Within r²SCANh, monoclinic YSc3O6 [#11] is found to have a net magnetic moment of 0.0 μB/atom.
Within r2SCAN meta-GGA, the (010) face of orthorhombic Pr2Rh2Cu [#64] is found to have a work function of 2.8 eV.
Within HSE06+D3, rhombohedral Bi6TeO12 [#148] is found to have a net magnetic moment of 0.0 μB/atom.
Within r2SCAN meta-GGA, tetragonal GdYCo4B4 [#123] is found to have a shear modulus of 111 GPa and a Young's modulus of 267 GPa.
tetragonal K2CdGeS4 [#121] was studied in HSE06, with r²SCAN's spin-orbit correction, where its theoretical band gap in the photodiode equals 3.71 eV.
Within r2SCAN meta-GGA, the (02-21) face of rhombohedral Pt3S2 [#155] (remark: perhaps lowered by a distortion) is found to have a surface energy of 0.2 J/m2.
The (130) face of post-perovskite CaPtO3 was studied in r2SCAN meta-GGA, where its surface energy equals 1.4 J/m2.
Ag2BeSnS4 [I-4] (carriers: electrons) was studied in a thermal average over PBEsol's bands (fitted to HSE06's), where its electrons' conductivity mass equals 0.25 mₑ.